DFT results

Sr3GeO (100) covered by titanium trialuminide (101) was studied in r2SCAN+rVV10, where its smallest cross-interface atomic separation equals 1.82 angstrom and its dipole-induced potential shift at the interface equals 2.12 eV. Fm-3m LaMg3(110) on P63mc CdS(11-20) was studied in r2SCAN+rVV10, where its smallest cross-interface atomic separation equals 2.42 angstrom and its dipole-induced potential shift at the interface equals -0.61 eV. cubic zinc sulfide (110) covered by ditungsten boride (101) was studied in r2SCAN+rVV10, where its smallest cross-interface atomic separation equals 2.10 angstrom and its dipole-induced potential shift at the interface equals -0.10 eV. monoclinic HZO (001) [ferroelectric hafnia (100)] covered by dinickel silicide (100) was studied in r2SCAN+rVV10, where its smallest cross-interface atomic separation equals 1.90 angstrom and its dipole-induced potential shift at the interface equals -0.16 eV.